First-principles data

According to ωB97X-D3(BJ), the gas-phase addition reaction of MoOCl4 with H2S giving Mo(OH)(SH)Cl4 has a q(Mo) (Hirshfeld, reactant 1) of 0.82 e, a second reactant's reacting H–S bond length of 1.34 angstrom and a second-reactant Mayer bond order for the H–S bond that undergoes reaction of 0.99.